Simulation summary

HSE06 on r2SCAN geometries run on InGaZnO4 in a low-density amorphous state at 5.24 g/cm³, Zn atom (bonded to 4 O; 3.93 Å from the defect) at an O vacancy (charge 0; the missing O was bonded to 1 Ga and 2 Zn; nearest metals Ga at 1.6 Å, Zn at 1.7 Å, Zn at 2.1 Å, Zn at 2.9 Å and Ga at 3.0 Å) (remark: such values missed their lab check; a learned potential made the glass; includes a lasting rearrangement of the glass) finished: nuclear quadrupole coupling constant C_Q of ⁶⁷Zn = 22.2 MHz